Computed values

Ta2Co2AlSb [I-42d] was studied in r2SCAN meta-GGA, where its electron band mass equals 1.40 m₀. Within r2SCAN+U+rVV10, K₃CaMn₂Br₉ [P-3m1] is found to have an electron band mass of 1.30 m₀. Within r2SCAN meta-GGA, Sc₄SeS₅ [C2/m] is found to have an electron band mass of 0.45 m₀. C₁₈H₃₂CdN₆O₆S₂ [P-1] was studied in r2SCAN+rVV10, where its electron band mass equals 13.00 m₀.